DFT results

4H-SiC, O at an interstitial site, in the lowest form on its migration path; r²SCAN (remark: a rival form or path lies close; not checked against measurements); lowest principal elastic dipole moment at charge 0 (positive sign: defect expands the lattice) 2.8 eV; middle principal value of the elastic dipole tensor Pij at q = 0 (positive = expands the crystal) 7.8 eV; largest principal value of the elastic dipole tensor in charge state 0 (positive for lattice expansion) 31.7 eV
HfO2 (space group Pca21), interstitial O next to interstitial O, in its lowest form at each charge; HSE (remark: not checked against measurements); P_min (q = +2, EF at VBM), lowest principal value of the elastic dipole tensor Pij (P > 0 for expansion) 13.7 eV; median eigenvalue of Pij for q = +2 and EF = Ev (positive = lattice expansion) 23.6 eV; P1 in the +2 charge state for EF = Ev (elastic dipole principal values ordered P1 ≥ P2 ≥ P3, positive for dilatation of the crystal) 36.1 eV